[r²SCAN] In at the coincidence-site interface joining Mo(110) to TiN(001), substituting on the most compressed Mo site, one solute atom per 0.84 nm², matched at 12:10 surface cells, rotated by 26.2°, TiN strained by -1.9% and -4.1% (remark: not checked against measurements; an idealized interface, with no sites tried inside the TiN): dopant or impurity segregation energy, bulk Mo substitutional site as zero (negative if trapped) = 0.00 eV
[r²SCAN] Mn at the Σ13 (510)[001] STGB in bcc Mo, Mo substitutional site, 1.3 Å off the boundary plane, 1 solute/0.76 nm² (remark: this method missed its lab check): dopant or impurity segregation energy, bulk Mo substitutional site as zero (negative if trapped) = -0.41 eV